With DFT-r2SCAN, we obtain for a Ni-on-Fe substitution in barium iron tantalate (Fm-3m) (1 in 4) (remark: not the ground state) a total magnetization of the cell of 16 μB and a largest on-site spin moment of 4.082 μB.
With DFT-r2SCAN, we obtain for Ti4NiGaN2 (11-20) (P-6m2) (5.9 Å film) a specific surface energy of 2.1 J m-2.
With DFT-PBEsol, we obtain for a Na-on-Sr substitution (site 1 of 2) in Sr2CuGa (R3m) (1 in 14) a density of states N(E) averaged over approximately EF ± 0.4 eV of 0.771 states/eV per atom.
Calculations on an Au-on-Cu substitution (site 3 of 4) in Pt3Cu4Al (R3m) (6.25% Au) with DFT-PBEsol yield a density of states N(E) averaged over approximately EF ± 0.4 eV of 0.588 states/eV per atom.
With DFT (LDA), we obtain for a (001) film of Fe4Al3 (about 10 Å thick ({100} on the underlying cubic axes)) a density of states N(E) averaged over approximately EF ± 0.2 eV of 0.844 states/eV per atom, a degree of spin polarisation around EF of -10.99 % and a largest on-site spin moment of 1.852 μB.
With DFT-HSE06, we obtain for ScAgTe2O8 (0 1 0) (Cmmm) (10.7 Å film) an electron affinity χ of 5.5 eV.
With DFT-r2SCAN, we obtain for Sr6HfO8 (Fm-3m) a V/N of 17 Å³/atom.
Calculations on K2PdTe2 (Cmc21) with DFT-PBEsol yield a V/N of 33 Å³/atom.
With HISS, we obtain for a Bi-on-S substitution (site 2 of 4) in SrB2S4 (Cc) (1 in 24) (remark: doubtful: the cell isn't fully relaxed) a calculated widest DOS gap near the Fermi level EF of 1.914 eV, a calculated gap between the highest occupied and lowest unoccupied levels of 1.914 eV, a total magnetization of the cell of 1 μB and a largest on-site spin moment of 0.196 μB.
Calculations on a vanadium-on-Nb substitution in NbMoSeTe3 (P3m1) (1 in 4) with r2SCAN+rVV10 (remark: doubtful) yield a density of states N(E) averaged over approximately EF ± 0.4 eV of 0.290 states/eV per atom, a total magnetization of the cell of 3.448 μB and a largest on-site spin moment of 1.646 μB.
With DFT-r2SCAN, we obtain for a neutral Fe vacancy defect in LuFe2Si2 (I4/mmm) (25-atom cell) (remark: doubtful) a density of states N(E) averaged over approximately EF ± 0.4 eV of 0.573 states/eV per atom, a degree of spin polarisation around EF of -24.81 %, a total magnetization of the cell of 5.887 μB and a largest on-site spin moment of 1.641 μB.
Calculations on CaPdIn2 (0 0 1) (Cmcm) (15.5 Å film) with DFT-HSE06 (remark: doubtful: it includes the strain energy of another functional's geometry) yield a specific surface energy of 1.1 J m-2.